According to DFT (LDA), NbO (No. 221) has a density of electronic states g(E) within roughly 0.4 eV on either side of the Fermi level of 0.387 states/eV per atom. At the DFT (PBEsol) level, Pd(Rh) in RhCo2 (No. 227) (1 of 8 replaced) shows a density of electronic states g(E) within roughly 0.4 eV on either side of the Fermi level of 1.200 states/eV per atom, a total spin magnetic moment of the cell of 35.87 μB and a largest atomic spin magnetic moment of 1.898 μB. At the DFT (PBEsol) level, ZrTaC2 (No. 12) shows a density of electronic states g(E) within roughly 0.4 eV on either side of the Fermi level of 0.272 states/eV per atom. At the HSEsol level, neutral Va(La) (site 2 of 2) in La3Y12Sc (No. 123) (32 atoms per supercell) shows a density of electronic states g(E) within roughly 0.4 eV on either side of the Fermi level of 1.371 states/eV per atom.